Calculated properties

At the optB88-vdW//rev-vdW-DF2 level, the reaction Ir(EtCp)(cod)* → Ir(cod)* + (EtCp)* on Ir(111) (cod: 1,5-cyclooctadiene) (remark: the same calculation in rev-vdW-DF2 missed its lab check; the saddle is mainly another motion than the bond's breaking) shows a reaction barrier measured from the adsorbed reactant of 0.90 eV and a saddle-point energy with respect to the gaseous reactant of -0.56 eV.

At the rev-vdW-DF2 level, HCN(a) → CH(a) + N(a) on the Ru(0001) facet (remark: this method missed its lab check) shows a reaction barrier measured from the adsorbed reactant of 0.64 eV and a saddle-point energy with respect to the gaseous reactant of -1.41 eV.